polar orthorhombic (Pca21) HfO$_2$ with Sc on 3.12% of the cation sites and Ta on 3.12% of the cation sites (relaxed lattice parameters and positions (zero stress), one Hf$_{30}$ScTaO$_{64}$ SQS, no configurational averaging) was studied in HSE (remark: not checked against measurements), where its lattice constant a equals 5.241 Å, its lattice constant b equals 5.028 Å and its lattice constant c equals 5.057 Å.

Within HSE06-D3(BJ)//r2SCAN+rVV10, the reaction SiH3* → SiH* + H2(g) (elimination from an adsorbed fragment; the group's H leaves with one of its own H atoms) at the two atoms of one dimer (Ge-SiH3 and Ge-H) on otherwise H-terminated Ge(001)-(2×1) (2.56 nm² supercell) (remark: not checked against measurements) is found to have a reaction energy (to the separated products) of 2.02 eV, a reaction energy (to the adsorbed products, before desorption) of 1.95 eV and a desorption energy of the gaseous product of 0.07 eV.

the reaction cyclo[CH2CH2CH2CH2CH2CH]* → cyclo[CH2CH2CH2CH2CHCH]* + H* on Ru(10-15) was studied in harmonic transition-state theory on r2SCAN+rVV10//rev-vdW-DF2 (remark: the same calculation in rev-vdW-DF2 missed its lab check on barriers), where its log10 of the forward rate constant in s⁻¹ (200 °C) equals 12.8, its log10 of the forward rate constant in s⁻¹ (300 °C) equals 12.9, its log10 of the forward rate constant in s⁻¹ (400 °C) equals 13.0 and its log10 of the backward rate constant in s⁻¹ (300 °C, per site at unit coverages) equals 6.1.

Within harmonic transition-state theory on r2SCAN+rVV10//rev-vdW-DF2, SiH$_2$I* → SiH$_2$* + I* on the Si-terminated tetragonal MoSi$_2$(112) surface (remark: the same calculation in rev-vdW-DF2 missed its lab check on barriers) is found to have a log10 of the forward rate constant in s⁻¹ (200 °C) of 7.8, a log10 of the forward rate constant in s⁻¹ (300 °C) of 8.6, a log10 of the forward rate constant in s⁻¹ (400 °C) of 9.2 and a log10 of the backward rate constant in s⁻¹ (300 °C, per site at unit coverages) of 3.7.

A C atom (in C4H10AlO; bonded to 3 H and Al) of reacted AlMe2(OiPr) (split into C4H10AlO (on Co and Si) and CH3 (on Si)) on CoSi$_2$(111) without adsorbates, its outer trilayer consisting of one Co plane between two Si planes (adsorption density 0.91 nm⁻²) was studied in RPBE ΔSCF on r2SCAN+rVV10 geometries (remark: its lab check passed, but had no case like this; other products may be lower), where its core-level C 1s binding energy (from the Fermi level, calibrated to one measured line) equals 283.85 eV.

Within r2SCAN-D4//PBE0-D3(BJ), the gas-phase reaction BFCl2 → BFCl + Cl (remark: not checked against measurements) is found to have a bond dissociation enthalpy at 298 K of 491.7 kJ/mol.

Within HSE06 on r2SCAN+rVV10 geometries, zinc-blende Al$_{0.75}$Sc$_{0.25}$N doped with 18.8% Mg on the cation sublattice and compensated by 6.25% vacancies on the N sublattice (relaxed lattice parameters and positions (zero stress), one Al$_{27}$Sc$_{12}$Mg$_9$N$_{45}$ SQS, no configurational averaging) (remark: this method missed its lab check) is found to have a computed band gap (counting any defect levels) of 2.03 eV.

Within LAK on r2SCAN geometries, an O atom (bonded to 1 In and 3 Zn; 3.26 Å from the defect) at interstitial H (charge -1; as a hydroxyl; nearest metals Zn at 2.3 Å, In at 2.4 Å, Zn at 2.4 Å, Zn at 2.5 Å and Zn at 2.8 Å) in InGaZnO$_4$ in the amorphous phase (remark: such values missed their lab check; a learned potential made the glass; it may ionize in a larger cell; metals trap two of the electrons, and in HSE06 such forms are almost never as stable as charge +1; includes a lasting rearrangement of the glass; the sign means little, as η is near 1) is found to have a quadrupole coupling C_Q of ¹⁷O of 2.37 MHz.

the dipolar dissociation (DD) channel e⁻ + AlF(OH)$_2$ → [OH]⁻ + [AlF(OH)]⁺ + e⁻ (gas phase) was studied in r2SCAN-D4//ωB97X-D3(BJ) (remark: not checked against measurements), where its thermochemical threshold energy at 0 K equals 11.73 eV.

The ⟨100⟩ edge dislocation in Ta (Im-3m) (Burgers vector ⟨100⟩, line along ⟨011⟩, glide plane (011), dipole array with cores 23 Å apart) was studied in GGA-PBEsol (remark: not checked against measurements), where its lowest change in an atom's Voronoi volume from the bulk (at the core) equals -10.0 % and its highest change in an atom's Voronoi volume from the bulk (at the core) equals 23.5 %.

the gas-phase dissociation WF5 → WF4 + F was studied in CCSD(T)//ωB97X-D3(BJ) (remark: not checked against measurements), where its bond dissociation energy at 0 K equals 4.54 eV.

F$_2$ on the (0001) face of hydroxylated hexagonal La$_2$O$_3$ with 10.0 OH/nm² (coverage 0.83 per nm², reacted: split into 2 × F (on La), 1 F-F bond opened) was studied in HSE06-D3//r2SCAN+rVV10 (remark: not checked against measurements; one of several forms of this termination; the surface is metastable, as it has a lower form), where its reactive adsorption energy from the gas (negative if exothermic) equals -5.75 eV.

Within ωB97M-V//r2SCAN+rVV10 with a CCSD(T) cluster correction, the etch step (*O)2Si(OH)2 + HF(g) + H2O(g) → (*O)2SiF(OH) + H2O(g) + H2O(g) (HF replacing OH, with H2O as the proton's relay) on hydroxylated α-quartz SiO$_2$(0001) with 9.7 geminal silanols per nm² (1.44 nm² supercell) (remark: r2SCAN+rVV10 missed its lab check on barriers) is found to have an activation barrier (from the adsorbed state) of 0.88 eV, a transition-state energy (relative to the separated reactants) of -0.01 eV, a reverse barrier (from the adsorbed products) of 1.13 eV and an overall barrier (largest rise from any state to a later one, desorption included) of 1.04 eV.

Interstitial chromium (Cr$_{\mathrm{i}}$) in fluorite cerium(IV) oxide was studied in r2SCAN with HSE06 band edges (remark: a lower state may be missing; less sure for a partly filled d or f shell; r2SCAN misplaces the host's 4f levels; a charge may not be stable; an unsure finite-size correction; the host's gap may be too narrow), where its transition level above valence band (+6/+5) equals 0.04 eV and its transition level below conduction band (+6/+5) equals 3.58 eV.

An O atom (bonded to 2 In and 1 Zn; 2.64 Å from the defect) at an O vacancy (charge +2; the missing O was bonded to 2 In and 1 Ga; nearest metals In at 2.2 Å, Ga at 2.5 Å, In at 2.5 Å, Zn at 3.4 Å and In at 3.9 Å) in amorphous mixed oxide of indium, gallium and zinc in the atomic proportions 1:1:2 was studied in r²SCAN (remark: not checked against measurements; a learned potential made the glass; includes a lasting rearrangement of the glass; without the cell's charged background, about 0.2 eV higher per unit of positive charge; with the core hole its sign may differ), where its initial-state O 1s binding-energy shift (relative to its element's mean in the defect-free film) equals -0.47 eV and its initial-state O 1s binding-energy shift (relative to the same atom without the defect) equals 0.02 eV.

Within LAK on r2SCAN geometries, SiGe (F-43m) with In on 6.25% of the Ge sites (1.5×10²¹ cm⁻³) (ordered alloy, periodic array of neutral dopants, at the undoped r2SCAN lattice, no spin-orbit coupling) (remark: not checked against measurements) is found to have a dopant scattering potential for holes (rms matrix element times cell volume, between states 0.80 Å⁻¹ apart and 0.36 eV from the band edge) of 140 eV Å³.